PBEsol+DMFT run on NbMn8Fe3 [P3m1] finished: maximum dynamically screened moment of a d shell in the paramagnetic state = 1.150 μB, maximum instantaneous local moment of a d shell = 2.152 μB, quasiparticle mass renormalization = 1.829
PBEsol+DMFT run on LiMgFeO3 [Imm2], -0.75% [001] uniaxial strain finished: maximum dynamically screened moment of a d shell in the paramagnetic state = 4.702 μB, maximum instantaneous local moment of a d shell = 4.728 μB
PBEsol+DMFT run on Nb4GaC2P [P-6m2], at 4.5 GPa finished: maximum dynamically screened moment of a d shell in the paramagnetic state = 0.050 μB, maximum instantaneous local moment of a d shell = 1.691 μB, quasiparticle mass renormalization = 1.065
PBEsol+DMFT run on CrCu7 [Fm-3m] finished: maximum dynamically screened moment of a d shell in the paramagnetic state = 4.071 μB, maximum instantaneous local moment of a d shell = 4.190 μB